Within MACE-MPA-0+D3(BJ) (machine-learned potential), Hg3Zn3Se4Te2 (P3m1) (-1.5% uniaxial strain along [0001]) is found to have an energy relative to the unstrained cell of 1.240 meV/atom and a uniaxial stress, positive in tension of -0.936 GPa.

Within HSE06, Ga3B3As4Sb2 (No. 156) (-3.6% equibiaxial strain in (0001)) is found to have a computed band gap of 0.00 eV.

Within MACE-MPA-0 (machine-learned potential), anatase hafnium dioxide is found to have a formation energy of -3.73 eV/atom. As measured, HfO2 (phase not stated) has a formation enthalpy of -1113.7 kJ/mol.

Within r2SCAN, Ag2Mg3P2S (No. 123) (at 16 GPa) is found to have a volume of 15.5 Å³/atom.

BeSiSb2 (No. 38) was studied in HSE06 (remark: doubtful: the cell isn't fully relaxed), where its computed band gap equals 0.00 eV.

Sn8Ir (No. 189) was studied in PBEsol, where its bulk modulus equals 58 GPa.

Within PET-OMat-S+D3(BJ) (machine-learned potential), AlScY2N4 (No. 12) is found to have a lowest optical phonon at the zone centre (negative if imaginary) of 109.3 cm⁻¹.

LiNa2SbTe4 (No. 82) was studied in LDA (remark: doubtful: the gap is so narrow that the bands may be inverted), where its hole mass (harmonic mean over directions) equals 0.594 m_e.

Within r2SCAN, Al2In3P2N2As (No. 6) (under uniaxial strain of +1% in the [001] direction) is found to have a longest distance from Al to its first shell of neighbours of 2.491 Å and a mean transverse strain of -0.251 %.

Within PBEsol, PtFe2 (No. 12) (at 3 GPa) is found to have a density of states within about 0.2 eV of the Fermi level of 0.856 states/eV per atom, a spin polarisation near the Fermi level of -37.34 % and a largest spin moment on one atom of 2.791 μB.

Within PET-OMat-S (machine-learned potential), NiRu6Fe2Sc3 (No. 166) is found to have a volume of 15.5 Å³/atom.

Zn5Hg2S5Se2 (No. 160) (+1.6% equibiaxial strain in (0001)) was studied in HSE06, where its computed band gap equals 1.71 eV.

Zn2CdO3 (No. 156) (+2.25% equibiaxial strain in (10-10)) was studied in revPBE0, where its computed band gap equals 1.80 eV.

Ca5Cd4Al (P4/mmm) was studied in rev-vdW-DF2 (remark: doubtful: it includes the strain energy of another functional's geometry), where its formation energy equals -0.36 eV/atom.

MnGe4S5 (No. 79) (in the MnGe4Se5 lattice) was studied in PBEsol+DMFT, where its largest lasting moment of a d shell in the paramagnet equals 4.758 μB and its largest instantaneous moment of a d shell equals 4.785 μB.

Within PET-OMat-S (machine-learned potential), Ag3Pt4Ir (No. 156) is found to have a lowest optical phonon at the zone centre (negative if imaginary) of 18.32 cm⁻¹.